- PdHg₂ (P4/mmm, No. 123): r2SCAN+rVV10 crystal density 12.90 g/cm3, energy above the lowest-energy combination of other phases 4 meV/atom, cohesive energy per atom 2.16 eV/atom, density of states at the Fermi level 0.43 per eV per atom
- MnTe (P63/mmc): r2SCAN+rVV10 crystal density 6.27 g/cm3, cohesive energy per atom 3.52 eV/atom; vs observed: MnTe (hexagonal, P63/mmc): density 6 g/cm³ (298 K)
- Rh₆BiSbAs₃ (P6̄m2, No. 187): DFT-PBE crystal density 10.58 g/cm3, energy above the lowest-energy combination of other phases 47 meV/atom, cohesive energy per atom 4.79 eV/atom, density of states at the Fermi level 0.44 per eV per atom
- Li₂PbSnF₆ (R3m, No. 160): DFT (r2SCAN) crystal density 5.89 g/cm3, energy above the lowest-energy combination of other phases 24 meV/atom, cohesive energy per atom 4.19 eV/atom